{"compound": "rhombohedral SrMg2TeO6", "space_group": "R-3, No. 148", "system": "at 2.5 gigapascals", "method": "r2SCAN", "lattice constant a [Å]": 5.529, "lattice constant c [Å]": 14.12, "density [g/cm³]": 4.795, "mean distance to the nearest neighbour [Å]": 1.992, "shortest distance from Sr to its first shell of neighbours [Å]": 2.461, "longest distance from Sr to its first shell of neighbours [Å]": 2.461}
{"compound": "tetragonal MgAlIn2", "space_group": "I-4m2, No. 119", "system": "(001)-plane biaxial strain: +3%", "method": "r2SCAN", "lattice constant a [Å]": 4.498, "lattice constant c [Å]": 8.858, "density [g/cm³]": 5.205, "mean distance to the nearest neighbour [Å]": 3.156, "shortest distance from Mg to its first shell of neighbours [Å]": 3.156, "longest distance from Mg to its first shell of neighbours [Å]": 3.181}